Computed values

V_Si near the interface of SiO2 on a strain-relaxed Si0.5Ge0.5(001) substrate, 1.8 Å into the Si0.5Ge0.5 from interface 2, at a site bonded to 1 Ge + 1 O + 2 Si / HISS (remark: one site in one model; shallow levels aren't counted; the defect moves or rebonds away from this site; includes a wider rearrangement of the stack) / lowest-energy charge state with the Fermi level at the Si0.5Ge0.5 valence band edge 1 e / stable defect charge state at E_F = E_C of Si0.5Ge0.5 -2 e